Calculated properties

| crystal | space group | theory | result |
|---|---|---|---|
| MnAuZn2 | I4/mmm, no. 139 | r2SCAN | average volume of manganese atoms by Bader partitioning 12.3 Å3; average volume of gold atoms by Bader partitioning 21.4 Å3; average volume of zinc atoms by Bader partitioning 13.0 Å3 |
| MgRh2Si2 | I4/mmm, no. 139 | r2SCAN | average volume of magnesium atoms by Bader partitioning 6.4 Å3; average volume of rhodium atoms by Bader partitioning 20.9 Å3; average volume of silicon atoms by Bader partitioning 14.8 Å3 |
| CaFeP2O7 | P-1, no. 2 | r2SCAN+U | average volume of calcium atoms by Bader partitioning 12.0 Å3; average volume of iron atoms by Bader partitioning 11.7 Å3; average volume of phosphorus atoms by Bader partitioning 2.8 Å3; average volume of oxygen atoms by Bader partitioning 15.2 Å3 |
| CaMo(BO3)2 | C2/c, no. 15 | r2SCAN+U | average volume of calcium atoms by Bader partitioning 11.9 Å3; average volume of molybdenum atoms by Bader partitioning 10.7 Å3; average volume of boron atoms by Bader partitioning 1.5 Å3; average volume of oxygen atoms by Bader partitioning 14.2 Å3 |
| Fe(TeO3)F | P21/c | r2SCAN+U | average volume of iron atoms by Bader partitioning 7.6 Å3; average volume of tellurium atoms by Bader partitioning 17.0 Å3; average volume of oxygen atoms by Bader partitioning 14.4 Å3; average volume of fluorine atoms by Bader partitioning 12.9 Å3 |
| Y6Ag2C | P2_1/c, no. 14 | r2SCAN | average volume of yttrium atoms by Bader partitioning 20.2 Å3; average volume of silver atoms by Bader partitioning 42.6 Å3; average volume of carbon atoms by Bader partitioning 19.9 Å3 |
| Hf3GeP2 | Immm, no. 71 | r2SCAN | average volume of hafnium atoms by Bader partitioning 13.6 Å3; average volume of germanium atoms by Bader partitioning 24.0 Å3; average volume of phosphorus atoms by Bader partitioning 22.9 Å3 |
| C10H5F3N4S | P-1, no. 2 | r2SCAN+rVV10 | average volume of carbon atoms by Bader partitioning 8.1 Å3; average volume of hydrogen atoms by Bader partitioning 4.7 Å3; average volume of nitrogen atoms by Bader partitioning 16.8 Å3; average volume of sulfur atoms by Bader partitioning 25.2 Å3; average volume of fluorine atoms by Bader partitioning 14.9 Å3 |
| Mn3Pd12Cu | P4/mmm, no. 123 | r2SCAN | average volume of manganese atoms by Bader partitioning 10.8 Å3; average volume of palladium atoms by Bader partitioning 15.9 Å3; average volume of copper atoms by Bader partitioning 11.3 Å3 |
| NbNi2S3 | P21/m | r2SCAN+rVV10 | average volume of nickel atoms by Bader partitioning 11.2 Å3; average volume of niobium atoms by Bader partitioning 12.4 Å3; average volume of sulfur atoms by Bader partitioning 22.4 Å3 |
| RbK3O2 | P-4m2, no. 115 | r2SCAN | average volume of rubidium atoms by Bader partitioning 26.4 Å3; average volume of potassium atoms by Bader partitioning 21.0 Å3; average volume of oxygen atoms by Bader partitioning 22.5 Å3 |
| Ce2NpZrN6 | P2_1/c, no. 14 | r2SCAN | average volume of cerium atoms by Bader partitioning 16.7 Å3; average volume of neptunium atoms by Bader partitioning 14.2 Å3; average volume of zirconium atoms by Bader partitioning 10.7 Å3; average volume of nitrogen atoms by Bader partitioning 13.4 Å3 |
| CuGaTeS | Cc, no. 9 | r2SCAN | average volume of copper atoms by Bader partitioning 15.3 Å3; average volume of gallium atoms by Bader partitioning 15.3 Å3; average volume of tellurium atoms by Bader partitioning 34.9 Å3; average volume of sulfur atoms by Bader partitioning 25.0 Å3 |
| CsSrBiBr6 | P312 | r2SCAN+rVV10 | average volume of cesium atoms by Bader partitioning 40.7 Å3; average volume of strontium atoms by Bader partitioning 19.7 Å3; average volume of bismuth atoms by Bader partitioning 22.1 Å3; average volume of bromine atoms by Bader partitioning 44.9 Å3 |
| MgBr2·6H2O | C2/m | r2SCAN+rVV10 | average volume of magnesium atoms by Bader partitioning 4.6 Å3; average volume of oxygen atoms by Bader partitioning 18.8 Å3; average volume of hydrogen atoms by Bader partitioning 2.3 Å3; average volume of bromine atoms by Bader partitioning 37.8 Å3 |
| Cu8AlSi2 | Immm | r2SCAN | average volume of copper atoms by Bader partitioning 12.7 Å3; average volume of aluminum atoms by Bader partitioning 7.2 Å3; average volume of silicon atoms by Bader partitioning 13.2 Å3 |